ωB97X-D3(BJ) gives gaseous Nb(O)Et3⁻ (doublet, anion of: triethyloxoniobium) a stockholder (Hirshfeld) charge on Nb of 0.64 e, a stockholder (Hirshfeld) charge on O of -0.54 e, a least positive Hirshfeld charge on one ethyl ligand of -0.38 e, a most positive Hirshfeld charge on one ethyl ligand of -0.35 e, a net Hirshfeld spin population at the Nb site of 0.84 and a net Hirshfeld spin population at the O site of 0.00.